Simulation summary

Within LDA, 1T-TiSe₂ (-1% isotropic strain within the (0001) plane) is found to have a mean Fermi velocity ⟨vF⟩ of 4.687 10⁵ m/s, a strain energy Es of 2.280 meV/atom and an avg. in-plane stress (+ = tension) of -1.490 GPa.
Within PBEsol, ordered Si₀.₅Ge₂.₅N₄ in #6 (uniaxial [010] strain of -1.5%) is found to have a maximum distance from Ge to its first-shell neighbors of 1.872 Å and a mean lateral strain ε_lat of 0.305 %.
Within PBE, CoNiSi₄ in #166 is found to have a cell parameter a of 3.802 Å, a cell length c of 37.40 Å, a calculated density of 4.893 g cm⁻³ and an average nearest-neighbour interatomic distance of 2.301 Å.
MgO in Fm-3m (+2.4% biaxial strain in the (111) plane, other dimensions held) was studied in PBE, where its total (electronic + ionic) dielectric constant equals 12.7. As measured, unstrained MgO (Fm-3m) has a static permittivity of 9.65.
HfWO₄ in #7 was studied in PBEsol, where its DOS within ~0.4 eV of EF equals 0.363 states/eV per atom.
Mg2ZrTiO6 in Fm-3m was studied in vdW-DF, where its effective mass of electrons equals 0.29 m_e.
IrRuCo2 in P4/mmm was studied in PBE, where its DOS within ~0.2 eV of EF equals 1.275 states/eV per atom, its mean Fermi velocity ⟨vF⟩ equals 3.938 10⁵ m/s, its DOS spin polarization near EF equals -6.89 %, its highest spin magnetic moment among all atomic sites equals 0.869 Bohr magnetons, its Drude ħω_p (rms average over x, y and z) equals 7.331 eV and its ωp (basal plane) equals 7.400 eV.
InBP₂ in #187 (in the GaBP₂ lattice) was studied in r2SCAN+SOC, where its DOS within ~0.2 eV of EF equals 0.085 states/eV per atom.